DFT results

Ti4SnS10 [C2/m], biaxially strained by +3.6% in the (001) plane, cell otherwise fixed by rev-vdW-DF2 (remark: doubtful: the gap is so narrow that the bands may be inverted) -> harmonic average of the effective mass of holes over crystal directions 0.341 m_0
CaMgTi2O6 [Pmn21] by r2SCAN -> harmonic average of the effective mass of holes over crystal directions 0.869 m_0